HZO [Pc], pair made of a substitutional La impurity at the Hf site and a vacant O site, alloy with ordered site occupancies, energetically preferred defect structure taken separately for each charge by HSE06 hybrid DFT (remark: not checked against measurements) → ε(0/+) − Ev 3.92 eV, pressure coefficient of ε(+1/0) − EV 0 meV/GPa, pressure coefficient of the energy separation from the (+1/0) level up to the CBM 11 meV/GPa
rhombohedral aluminum fluoride, substitutional Sc impurity at the Al site by DD-RSH-CAM (remark: less sure for a partly filled d or f shell; the host's gap may be too wide) → acceptor ionization energy (-/0) 13.44 eV, Ec − ε(-/0) 2.09 eV